DFT results

formula & space group & case & functional & remark & result \\
\hline
rhombohedral GaMgInO$_{4}$ & R3m, no. 160 & - & r2SCAN & - & effective mass of electrons 0.27 m0 \\
hexagonal SnC & P6$_{3}$mc, no. 186 & shear strain of +4.5% between the [1$\bar{1}$00] and [11$\bar{2}$0] directions & HSE06@PBE & - & calculated E$_{g}$ (direct) 1.437 eV \\
rhombohedral CdMnTe$_{2}$ & R3m, no. 160 & - & PET-OMat-S (machine-learned potential) & not the ground state & ΔH$_{f}$ -0.3 eV/atom \\
tetragonal MgCd$_{4}$O$_{5}$ & I$\bar{4}$, no. 82 & - & PBEsol & - & ΔH$_{f}$ -1.3 eV/atom \\
trigonal Cd$_{2}$SSe & P3m1, no. 156 & biaxial ε$_{∥}$ = -0.5%, (0001) plane & PBE+D4 & - & calculated E$_{g}$ (direct) 0.583 eV \\
trigonal In$_{3}$P$_{2}$As & P3m1, no. 156 & - & LDA & - & frequency of the lowest Γ-point optical mode (negative values denote imaginary frequencies) 42.20 cm^-1 \\
BaSc2ZrO6 & R32 & - & PBEsol & - & orientationally averaged effective hole mass (harmonic average) 0.954 m0 \\
hexagonal YbC$_{6}$ & P6$_{3}$/mmc, no. 194 & - & PET-OMat-S (machine-learned potential) & - & volume per atom 10 Å3/atom \\
monoclinic W$_{2}$TiRuO$_{8}$ & P2/m, no. 10 & biaxial ε$_{∥}$ = +2%, (001) plane & r2SCAN & - & calculated electronic band gap 0.0 eV \\
monoclinic SnPbSSe & Pm, no. 6 & under uniaxial strain of -1.5% in the [010] direction & TPSS & - & effective mass of electrons 0.18 m0 \\
trigonal Zr$_{4}$Sn$_{2}$CN & P$\bar{3}$m1, no. 164 & - & PET-OMat-S (machine-learned potential) & - & VRH shear modulus G 70.64 GPa; Hill-averaged Young's modulus 179.2 GPa; elastic stiffness constant C$_{11}$ 208.2 GPa; elastic stiffness constant C$_{12}$ 88.88 GPa; elastic stiffness constant C$_{13}$ 83.72 GPa; elastic stiffness constant C$_{33}$ 234.4 GPa \\
NaLaHfPbO6 & F-43m & - & PBE & - & volume per atom 14 Å3/atom \\
trigonal InBN$_{2}$ & P3m1, no. 156 & - & HSE06@PBE & - & calculated E$_{g}$ (direct) 1.878 eV \\
tetragonal ZnSnO$_{2}$ & I4mm, no. 107 & - & r2SCAN & - & calculated E$_{g}$ (direct) 1.554 eV \\
cubic MgZnAl$_{4}$O$_{8}$ & F$\bar{4}$3m, no. 216 & biaxial ε$_{∥}$ = +0.75%, (111) plane & CHGNet 0.3.0 (machine-learned potential) & - & volume per atom 10 Å3/atom \\
rhombohedral Co$_{3}$NiGe$_{4}$ & R3, no. 146 & biaxial ε$_{∥}$ = +0.8%, (0001) plane & BLYP & - & strain-induced change in total energy 0.786 meV per atom; mean in-plane stress σ$_{∥}$ (positive = tensile) 1.128 GPa \\